First-principles data

## orthorhombic Bi<sub>2</sub>Se<sub>3</sub>
r2SCAN+rVV10 results
free path beyond which half of the heat is carried at 300 K by the Boltzmann equation in r2SCAN: 14.7 nm
mean lattice thermal conductivity with one isotope of each element at 300 K by the Boltzmann equation in r2SCAN: 0.92 W/(m K)
share of the heat-carrying phonons' scattering that is by four-phonon collisions at 300 K by the Boltzmann equation in r2SCAN: 8.0 %
lattice thermal conductivity in its best direction at 300 K by the Boltzmann equation in r2SCAN: 1.45 W/(m K)

## rhombohedral FeAlO<sub>3</sub> (space group R-3)
DFT (r2SCAN) results
free path beyond which half of the heat is carried at 300 K by the Boltzmann equation in r2SCAN: 50.5 nm
share of the heat-carrying phonons' scattering that is by four-phonon collisions at 300 K by the Boltzmann equation in r2SCAN: 4.5 %

## BiTa7O19 (space group P-6c2)
DFT (r2SCAN) results
free path beyond which half of the heat is carried at 300 K by the Boltzmann equation in r2SCAN: 2.8 nm
share of the heat-carrying phonons' scattering that is by four-phonon collisions at 300 K by the Boltzmann equation in r2SCAN: 18.4 %

## tetragonal AgCuZnSnTe<sub>4</sub> (space group I-4)
DFT (r2SCAN) results
free path beyond which half of the heat is carried at 300 K by the Boltzmann equation in r2SCAN: 118.8 nm
share of the heat-carrying phonons' scattering that is by four-phonon collisions at 300 K by the Boltzmann equation in r2SCAN: 19.0 %

## trigonal FeZrSbO<sub>6</sub> (space group P312)
DFT (r2SCAN) results
free path beyond which half of the heat is carried at 300 K by the Boltzmann equation in r2SCAN: 55.1 nm
share of the heat-carrying phonons' scattering that is by four-phonon collisions at 300 K by the Boltzmann equation in r2SCAN: 3.0 %

## monoclinic SrMgCoN<sub>2</sub> (space group C2/m)
DFT (r2SCAN) results
free path beyond which half of the heat is carried at 300 K by the Boltzmann equation in r2SCAN: 51.8 nm
share of the heat-carrying phonons' scattering that is by four-phonon collisions at 300 K by the Boltzmann equation in r2SCAN: 5.3 %

## monoclinic CaLaFeTaO<sub>6</sub> (space group Pc)
DFT (r2SCAN) results
free path beyond which half of the heat is carried at 300 K by the Boltzmann equation in r2SCAN: 30.5 nm
share of the heat-carrying phonons' scattering that is by four-phonon collisions at 300 K by the Boltzmann equation in r2SCAN: 5.0 %

## ZrAsTe (space group Immm)
DFT (r2SCAN) results
free path beyond which half of the heat is carried at 300 K by the Boltzmann equation in r2SCAN: 50.6 nm
share of the heat-carrying phonons' scattering that is by four-phonon collisions at 300 K by the Boltzmann equation in r2SCAN: 4.4 %

## orthorhombic HfAsTe (space group Immm)
DFT (r2SCAN) results
free path beyond which half of the heat is carried at 300 K by the Boltzmann equation in r2SCAN: 37.2 nm
share of the heat-carrying phonons' scattering that is by four-phonon collisions in r2SCAN at 300 K: 7.04 %

## orthorhombic LaFeO<sub>3</sub>
DFT (r2SCAN) results
free path beyond which half of the heat is carried at 300 K by the Boltzmann equation in r2SCAN: 51.2 nm
share of the heat-carrying phonons' scattering that is by four-phonon collisions at 300 K by the Boltzmann equation in r2SCAN: 6.7 %

## monoclinic AgCd<sub>2</sub>GaTe<sub>4</sub> (space group Cm)
r2SCAN+rVV10 results
free path beyond which half of the heat is carried at 300 K by the Boltzmann equation in r2SCAN: 27.5 nm
share of the heat-carrying phonons' scattering that is by four-phonon collisions at 300 K by the Boltzmann equation in r2SCAN: 28.0 %

## cubic Cr<sub>4</sub>SnSe<sub>8</sub> (space group F-43m)
DFT (r2SCAN) results
free path beyond which half of the heat is carried at 300 K by the Boltzmann equation in r2SCAN: 100.5 nm
share of the heat-carrying phonons' scattering that is by four-phonon collisions at 300 K by the Boltzmann equation in r2SCAN: 3.5 %

## tetragonal ZnMnAl<sub>4</sub>S<sub>8</sub> (space group P-4)
r2SCAN+rVV10 results
free path beyond which half of the heat is carried at 300 K by the Boltzmann equation in r2SCAN: 127.9 nm
share of the heat-carrying phonons' scattering that is by four-phonon collisions at 300 K by the Boltzmann equation in r2SCAN: 7.0 %

## orthorhombic Co<sub>2</sub>FeO<sub>4</sub> (space group Imma)
DFT (r2SCAN) results
free path beyond which half of the heat is carried at 300 K by the Boltzmann equation in r2SCAN: 151.3 nm
share of the heat-carrying phonons' scattering that is by four-phonon collisions at 300 K by the Boltzmann equation in r2SCAN: 4.8 %

## tetragonal La<sub>2</sub>InO<sub>2</sub> (space group I4/mmm)
DFT (r2SCAN) results
free path beyond which half of the heat is carried at 300 K by the Boltzmann equation in r2SCAN: 5.5 nm
share of the heat-carrying phonons' scattering that is by four-phonon collisions at 300 K by the Boltzmann equation in r2SCAN: 11.0 %

## tetragonal CdZnPb<sub>2</sub>As<sub>4</sub> (space group I-4)
r2SCAN+rVV10 results
free path beyond which half of the heat is carried at 300 K by the Boltzmann equation in r2SCAN: 232.1 nm
share of the heat-carrying phonons' scattering that is by four-phonon collisions at 300 K by the Boltzmann equation in r2SCAN: 25.2 %